Computed values

perovskite BaZrO₃ supercell of 8 formula units with 1 Zr replaced by Ga and 1 H added interstitially, lowest arrangement found, stress-free, space group Pm, pseudocubic axes a ≤ b ≤ c | PBEsol on r2SCAN+rVV10 geometries (remark: not checked against measurements; its symmetry isn't settled) | mean Born effective charge of Ba along a 2.75 e | mean Born effective charge of Ba along b 2.73 e | mean Born effective charge of Ba along c 2.78 e | mean Born effective charge of Zr along a 6.03 e | mean Born effective charge of Zr along b 6.04 e | mean Born effective charge of Zr along c 5.88 e